DFT results

r2SCAN+rVV10 predicts that a surface Ga atom (bonded to 3 O, and to O of the adsorbate; 1.2 Å below the adsorbate-free surface's top heavy atom) beside intact adsorbed AlMe2(OiPr) on InGaZnO4 (amorphous, 6.9 surface OH per nm²) (adsorption density 0.86 nm⁻²) (remark: one small patch, and a learned potential made the glass; the surface is metastable, as it has a lower form; a bond of the surface opens) has a shortest Ga–O bond length of 1.82 angstrom, a distance from Ga to its farthest bonded O neighbor of 1.88 angstrom and a Ga(surface)-O(adsorbate) bond distance of 1.89 angstrom.